DFT results

Au2AgMg4 in No. 166 / r2SCAN meta-GGA / R(450 nm) 65 % / R(550 nm) 65 % / R(633 nm) 77 % / R(650 nm) 79 %
La5Bi4Sb in I4/m, 121Sb Mössbauer spectrum / r²SCAN+rVV10 / δ_IS (Sb, rel. to InSb) 1.08 mm/s / quadrupolar coupling constant at the Sb nucleus -0.33 mm/s / V_zz at the Sb nucleus 0.76 ×10²¹ V/m² / Sb-site field-gradient asymmetry parameter 0.00
AlNb2Hf in No. 11 / r2SCAN meta-GGA / average Bader volume per Hf atom 17.8 Å³ / average Bader volume per Nb atom 18.3 Å³ / average Bader volume per Al atom 20.3 Å³
MoWTe4 in No. 187 / r²SCAN+rVV10 / calculated minimum direct band gap with spin-orbit coupling 0.72 eV
AlPdSr in No. 57 / r2SCAN meta-GGA / ε_2 at 0.5 eV excluding the intraband (Drude) term 58 / ε_2 at 0.75 eV excluding the intraband (Drude) term 38 / ε_2 at 1 eV excluding the intraband (Drude) term 29 / ε_2 at 1.25 eV excluding the intraband (Drude) term 23 / ε_2 at 1.5 eV excluding the intraband (Drude) term 19 / ε_2 at 2 eV excluding the intraband (Drude) term 17
Ga4Ir2CoCa in No. 166 / r2SCAN meta-GGA / magnitude of m_s(Co) with SOC 1.25 μ_B
half-Heusler SnIrTi, 193Ir Mössbauer spectrum / r2SCAN meta-GGA / δ(Ir) relative to metallic Ir 1.12 mm/s / ΔE_Q(Ir) 0.00 mm/s
Mo4Nb5Ti2 in No. 12 / r2SCAN meta-GGA / real part of the dielectric function at 633 nm -5.1 / ε″(633 nm) 27